DFT (r2SCAN) run on GaNiGe in F-43m finished: formation enthalpy = -0.3 eV per atom
r²SCAN+rVV10 run on MnMgBiRbO6 in P312 finished: formation enthalpy = -1.9 eV per atom
DFT (PBE) run on Ta5C3S4 in P3m1 finished: formation enthalpy = -0.9 eV per atom
DFT (r2SCAN) run on Cu4CaSrO4 in I-4m2, without spin polarization finished: formation enthalpy = -1.5 eV per atom
DFT (r2SCAN) run on Fe4BaCsP4 in P4/mmm finished: formation enthalpy = -0.6 eV per atom
DFT (r2SCAN) run on NiIr in P63/mmc finished: formation enthalpy = 0.0 eV per atom
hybrid DFT (HSE06) run on Sc2Se2S in C2/m finished: formation enthalpy = -2.0 eV per atom
r²SCAN+rVV10 run on elpasolite InNaCs2F6 finished: formation enthalpy = -3.1 eV per atom
r²SCAN+rVV10 run on LiCuAs in P4/nmm finished: formation enthalpy = -0.3 eV per atom
DFT (r2SCAN) run on InNiTh in P-62m finished: formation enthalpy = -0.5 eV per atom
DFT (PBE) run on KSbSiS4 in P2_1 finished: formation enthalpy = -0.8 eV per atom
DFT (r2SCAN) run on Au3Eu in Cmcm finished: formation enthalpy = -0.7 eV per atom
LAK run on Na2LiP in P63/mmc finished: formation enthalpy = -0.6 eV per atom
DFT (r2SCAN) run on MnFeGe2 in P21 finished: formation enthalpy = 0.0 eV per atom
DFT (PBEsol) run on Ru2SrP2 in I4/mmm finished: formation enthalpy = -1.0 eV per atom
DFT (r2SCAN) run on LuMnNi4 in P63mc finished: formation enthalpy = -0.3 eV per atom